ScSe₄ (P4/mcc, No. 124) by OFR2 → near-Fermi-level density of states (DOS, window half-width ≈ 0.2 eV) 0.313 states/eV per atom